DFT results

LiCdZn2F8 (space group C2/m) by r2SCAN => V<sub>zz</sub> at the Li nucleus 0.06 ×10²¹ V/m², quadrupole asymmetry parameter for lithium 0.38, Li quadrupolar coupling constant C<sub>Q</sub> (absolute value) 0.061 MHz, highest zero-field quadrupole resonance frequency of the Li nuclei 0.031 MHz, V<sub>zz</sub> at the Cd nucleus -2.92 ×10²¹ V/m², quadrupole asymmetry parameter for cadmium 0.79